Simulation summary

orthorhombic Nb2SeO6 [Cmm2, No. 35]
functional: r²SCAN+rVV10
enthalpy of formation: -2.3 eV atom⁻¹

YFeCo [Imma]
functional: r2SCAN
enthalpy of formation: -0.1 eV atom⁻¹

Co2NbMoS6 [P63/mmc]
functional: r²SCAN+rVV10
magnetic moment per atom: 0.0 Bohr magnetons per atom

monoclinic Fe6Bi5CsO17 [C2, No. 5]
functional: r²SCAN+rVV10
elastic shear modulus: 22 GPa
modulus of elasticity in tension: 56 GPa

Cr3CP [Cmcm]
functional: r2SCAN
elastic shear modulus: 111 GPa
modulus of elasticity in tension: 262 GPa

triclinic Hf2Si3Bi2 [P-1, No. 2]
functional: r²SCAN+rVV10
mean atomic volume: 22 Å³/atom

Hf5TiN5 [C2/m]
functional: r²SCAN+DMFT at 600 K
smaller of the magnetic-ion shares of the valence and conduction band edge states in DMFT, taken as 0 when no gap exists or a wide band sets it: 0.00 %

Y2Te2S [R-3m]
functional: r²SCAN+rVV10
enthalpy of formation: -1.8 eV atom⁻¹

hexagonal Zr3LaN5 [P-6m2, No. 187]
functional: r2SCAN
mean atomic volume: 16 Å³/atom

MnAuNbS4 [P3m1]
functional: HSE06+D3
remark: the magnetic order is undecided
site magnetic moment (max.): 3.45 Bohr magnetons
magnetization: 0.00 T
magnetic energy difference ΔE = E_other − EFM (lowest-energy other order): -15 meV per magnetic atom

rhombohedral Te3SeO12 [R-3, No. 148]
functional: r²SCAN+rVV10
mean atomic volume: 11 Å³/atom

orthorhombic Mn3Te4 [Cmmm, No. 65]
functional: r2SCAN
mean atomic volume: 27 Å³/atom

monoclinic SnMgLa2Te6 [P2_1/c, No. 14]
functional: r²SCAN+rVV10
crystallographic density Dx: 6.33 g cm⁻³
decomposition energy (negative if stable): 30 meV per atom
energy of cohesion: 4.09 eV atom⁻¹
Fermi-level density of states: 0.15 per eV per atom

Co3Ni2PdCu4 [P4/mmm]
functional: r2SCAN
crystallographic density Dx: 9.53 g cm⁻³
decomposition energy (negative if stable): 34 meV per atom
energy of cohesion: 4.33 eV atom⁻¹
Fermi-level density of states: 0.58 per eV per atom

rhombohedral MoWBeMgN4 [R3m, No. 160]
functional: r2SCAN
mean atomic volume: 9 Å³/atom

orthorhombic TiU [Pmma, No. 51], (001) surface
functional: PBEsol
surface energy γ: 2.4 J/m2